Calculated properties

Al₂Ga₂InSb₅ (space group Cm, No. 8), (0 1 0) face, thickness t = 6.6 Å by optPBE-vdW -> ionization potential 4.92 eV